Calculated properties

We ran r2SCAN+rVV10 on the (01-12) MgMnIn4Se8 surface in R3m, no. 160 (terminated by MnInSe2 over 2 Se and, on the other side, terminated by In over In2Se2) and found that its average surface energy of the two slab faces is 0.66 J/m^2 and its directionally averaged mean tensile surface stress f is 1.4 N/m.
We ran DFT-HSE06 on a randomly substituted solid solution of AgAl$_{x}$Sc$_{1-x}$O$_{2}$ (x = 0.5) in R-3m and found that its computed bandgap is 3.1 eV.
When the (111) surface of TbCu4Ag in F-43m (ending in Ag over Cu and, on the other side, ending in 3 Cu over Tb) is calculated with DFT-r2SCAN, the average surface energy of the two slab faces is 1.51 J/m^2 and the directionally averaged mean tensile surface stress f is 0.7 N/m.
We ran DFT-HSE06 on S on P's site next to interstitial H in zinc-blende GaP in F-43m (remark: shallow levels aren't counted) and found that its highest thermodynamically stable charge state is 2 e and its lowest charge at which the defect is stable is 0 e.
We ran DFT-r2SCAN on the (100) surface of LaPS in Pnma (ending in P over LaS) and found that its E$_{surf}$ is 0.7 J/m^2.
We ran DFT-r2SCAN on a (10-11) slab of zirconium niobium oxide (ZrNb$_{3}$O$_{6}$) in R-3 (outermost layer O, subsurface O and ZrNb, from the bulk band edges) and found that its electron affinity χ is 3.0 eV.
When a (001) slab of scandium niobium silicide (Sc$_{2}$Nb$_{3}$Si$_{4}$) in Pnma (outermost layer Sc$_{2}$Nb$_{2}$, subsurface Si) is calculated with DFT-r2SCAN, the workfunction is 3.4 eV.
We ran DFT-HSE06 on a (103) slab of copper gallium aluminum telluride (Cu$_{2}$GaAlTe$_{4}$) in I-42m (outermost layer a half layer of Cu, subsurface Te and Ga, from the bulk band edges) and found that its electron affinity χ is 4.0 eV.
We ran r2SCAN with HSE06 band edges on an O-for-Bi substitution (OBi) in magnesium bismuth nitride (Mg$_{3}$BiN) in Pm-3m and found that its (+1/0) thermodynamic transition level above the valence band edge is 1.04 eV and its (+1/0) thermodynamic transition level below the conduction band edge is 0.22 eV.
We ran DFT-r2SCAN on uranium platinum carbide (U$_{2}$PtC$_{2}$) in I4/mmm and found that its volume per atom is 16 A^3/atom.
We ran DFT-r2SCAN on the (Ag_Rh + Rh_Ag) defect complex in silver rhodium fluoride (Ag$_{2}$RhF$_{6}$) in P4$_{2}$/mnm (charge: 0) and found that its formation energy of a close antisite pair is 1.06 eV.
We ran DFT-r2SCAN on a (101) slab of beta-FeTiH in Pmma (outermost layer a half layer of H, subsurface Fe) and found that its scalar surface stress ½ Tr f (positive if tensile) is 0.9 N/m.
We ran DFT-r2SCAN on a (10-1) slab of magnesium hafnium zirconium nitride (Mg$_{3}$Hf$_{2}$ZrN$_{6}$) in C2/m (outermost layer Mg$_{3}$Hf$_{2}$ZrN$_{6}$, subsurface Mg$_{3}$Hf$_{2}$ZrN$_{6}$) and found that its outward relaxation of surface N atoms relative to the slab center is -0.02 Å, its outward relaxation of surface Mg atoms relative to the slab center is -0.05 Å, its outward relaxation of surface Hf atoms relative to the slab center is -0.08 Å and its outward relaxation of surface Zr atoms relative to the slab center is -0.04 Å.
We ran DFT-HSE06 on a (210) slab of cobalt antimony sulfide in P2$_{1}$3 (outermost layer Co, subsurface Sb$_{2}$S$_{2}$, from the bulk band edges) and found that its electron affinity χ is 4.0 eV.
We ran r2SCAN+rVV10 with HSE06 band edges on a P-for-Si substitution (PSi) in Ac$_{3}$Si$_{2}$S$_{8}$I in C2/c (at the allowed chemical potentials that minimize its formation energy) (remark: further charges may be stable) and found that its midgap formation energy is 0.37 eV.
When a Mg-for-Al substitution (MgAl) in lanthanum aluminum oxide (La$_{4}$Al$_{2}$O$_{9}$) in P2$_{1}$/c (on the 4e position, fractional coordinates 0.15, 0.19, 0.62) is calculated with r2SCAN with HSE06 band edges (remark: further charges may be stable), the spectral width of the emission at T = 300 K (e⁻ capture, initial q = 0) is 0.70 eV.
We ran r2SCAN+rVV10 on a (101) slab of anti-Ruddlesden-Popper Ba$_{4}$Sb$_{2}$O in I4/mmm (outermost layer a half layer of BaO, subsurface Ba) and found that its E$_{surf}$ is 0.6 J/m^2.
When a (01-1) slab of zinc ultraphosphate in P-1 (outermost layer O (out of 3 O), subsurface 2 O (out of 3 O) and O, from the bulk band edges) is calculated with DFT-HSE06, the electron affinity χ is 3.5 eV.
We ran HSE06 on a learned potential's paths on N vacancy diffusion in magnesium gallium tin nitride (MgGa$_{2}$SnN$_{4}$) in I-42m (ion charge: -3, path: the easiest) and found that its activation energy for migration is 1.29 eV.
We ran r2SCAN with HSE06 band edges on a K vacancy defect (VK) in TaSmNaKO$_{5}$ in P4/nmm (remark: further charges may be stable) and found that its no-phonon line energy for electron trapping by the defect in charge state 0 is 3.94 eV, its reorganization energy for electron capture by the q = 0 defect is 1.92 eV, its average vibrational quantum for electron capture by a centre of charge 0 is 47 meV, its lower-bound estimate of the Huang–Rhys parameter S for electron trapping in charge state 0 is 40.6, its classical nonradiative multiphonon (NMP) barrier for electron capture in charge state 0 is 0.53 eV and its vertical emission energy for radiative electron capture by the 0 state is 2.02 eV.
We ran r2SCAN with HSE06 band edges on an O self-interstitial (O$_\text{i}$) in BeSeO$_{3}$·H$_{2}$O in P2$_{1}$2$_{1}$2$_{1}$ (at the allowed chemical potentials that minimize its formation energy) (remark: further charges may be stable) and found that its formation energy in the 0 charge state with the Fermi level at the valence band maximum is 1.52 eV and its formation energy in the -2 charge state with the Fermi level at the valence band maximum is 9.58 eV.
We ran DFT-HSE06 on a La-for-Sr substitution (LaSr) in SrZnSnP$_{2}$O$_{8}$ in P-1 (remark: further charges may be stable) and found that its (+1/-1) thermodynamic transition level above the valence band edge is 3.45 eV and its (+1/-1) thermodynamic transition level below the conduction band edge is 1.07 eV.
When a Te-on-Tl antisite defect (TeTl) in thallium bismuth telluride in R-3m (at the allowed chemical potentials that minimize its formation energy) is calculated with r2SCAN+rVV10 with HSE06 band edges (remark: further charges may be stable), the formation energy in the +3 charge state with the Fermi level at the valence band maximum is 1.02 eV, the formation energy in the +2 charge state with the Fermi level at the valence band maximum is 0.90 eV, the formation energy in the +1 charge state with the Fermi level at the valence band maximum is 0.78 eV and the formation energy in the 0 charge state with the Fermi level at the valence band maximum is 1.45 eV.
When a Zr-for-Y substitution (ZrY) in yttrium fluoride in P-3c1 (at the allowed chemical potentials that minimize its formation energy) is calculated with r2SCAN with HSE06 band edges, the formation energy in the +1 charge state with the Fermi level at the valence band maximum is -6.05 eV, the formation energy in the 0 charge state with the Fermi level at the valence band maximum is 1.12 eV, the formation energy in the -1 charge state with the Fermi level at the valence band maximum is 9.59 eV, the formation energy in the -2 charge state with the Fermi level at the valence band maximum is 18.36 eV and the formation energy in the -3 charge state with the Fermi level at the valence band maximum is 27.21 eV.